DD-PBE0 on HSE06 geometries predicts that an Os atom occupying an Al lattice site in sapphire (Al2O3) (charge +1, spin 1, about C1 symmetry, nucleus: Os with 6 O at 1.94 to 2.02 Å, part of the defect and with the most spin) (remark: transition-metal guests' couplings missed their lab check; not fully relaxed; much of the isotropic part may be the PAW potential's error; the PAW potential made test molecules' isotropic parts too large; the orbital term is left out, and may be large; the isotropic part lacks core polarization) has a ¹⁸⁹Os isotropic hyperfine coupling constant of -404 MHz.